Calculated properties

Crystal, System, Functional, Remark, +5/+4 CTL referenced to the VBM of amorphous In2O3 [eV]
N replacing O near the interface of an amorphous HfO2 layer on amorphous In2O3, 0.6 angstroms inside the In2O3 (amorphous) from interface 1, TASK, one site in one model; a metastable level in HSE06; the glass itself may hold the carrier; includes a wider rearrangement of the stack; an unsure charge correction; the same calculation in HSE06 missed its lab check, 1.56